First-principles data

According to optB86b-vdW on r2SCAN geometries, Rh on Zr's site in ZrC [Fm-3m] (rich limits set by the pure elements or spontaneous vacancies, ignoring other compounds) (remark: not checked against measurements) has a dissolution energy of Rh from bulk Rh (Zr-rich) of 3.68 eV and a dissolution energy of Rh from bulk Rh (C-rich) of 2.50 eV.